| crystal | case | functional | remark | percolation threshold energy for long-range hopping above the most stable site, charge state +1 [eV] |
|---|---|---|---|---|
| H_i in amorphous InGaZnO4 generated with a cooling rate of 3 K/ps | 168-atom cell, configuration 1 | HSE06 (relaxed in HSE06) | a learned potential made the glass; the activation energy is too high, to judge by measurements; corrected for the glass's own relaxation | 1.47 |